| Crystal | Symmetry | System | Theory | Remark | Result |
|---|---|---|---|---|---|
| L10 AuCu | P4/mmm | +1% biaxial strain in the (001) plane | PET-OMat-S (machine-learned potential) | - | E(ε) − E(0) 0.332 meV/atom; average in-plane stress (tensile positive) 0.333 GPa |
| Ga₂Al₃As₄Sb | R3m | +3.6% equibiaxial strain in (101̄0), other strain components zero | GFN1-xTB (tight binding) | - | E(ε) − E(0) 24.42 meV/atom; average in-plane stress (tensile positive) 4.294 GPa |
| In₄Te₂SeS | P3m1 | under biaxial strain of -4.5% in the (0001) plane | PBE+D3(BJ) | doubtful | E(ε) − E(0) 29.82 meV/atom |
| HfZr₃Se₈ | C2/m | [100], [010] shear strain component = +1.8% | GGA-PBEsol | - | E(ε) − E(0) 1.686 meV/atom; shear stress 1.391 GPa |